Simulation summary

Formula  Space group  Theory  Result
IrMgNbRu  #216  r²SCAN  Im ε_inter at ħω = 3 eV 35; Im ε_inter at ħω = 5 eV 14
CrMnV₂  #123  r²SCAN  Im ε_inter at ħω = 0.5 eV 42; Im ε_inter at ħω = 0.75 eV 36; Im ε_inter at ħω = 1 eV 33; Im ε_inter at ħω = 1.25 eV 19; Im ε_inter at ħω = 1.5 eV 19; Im ε_inter at ħω = 2 eV 22